TiSn2TaO6 [Fm-3m, No. 225]
functional: r2SCAN
theoretical density: 7.358 g/cc
average nearest-neighbor distance ⟨dNN⟩: 2.157 Å
a: 7.977 Å
mean distance d_avg of the 6 nearest atoms from the Ti site: 1.990 Å

U2CoPtGe [Pmc21, No. 26]
functional: PBEsol
theoretical density: 15.25 g/cc
average nearest-neighbor distance ⟨dNN⟩: 2.494 Å
a: 3.341 Å
lattice parameter b: 6.914 Å
c-axis lattice parameter: 7.569 Å
mean distance d_avg of the 14 nearest atoms from the Ge site: 3.118 Å

PbPtN [P42/mmc, No. 131]
functional: r2SCAN
theoretical density: 11.91 g/cc
average nearest-neighbor distance ⟨dNN⟩: 2.181 Å
a: 3.757 Å

RhAl5 [P4/mmm, No. 123]
functional: r2SCAN
theoretical density: 4.337 g/cc
average nearest-neighbor distance ⟨dNN⟩: 2.702 Å
a: 2.847 Å
c-axis lattice parameter: 11.23 Å
mean distance d_avg of the 12 nearest atoms from the Rh site: 2.663 Å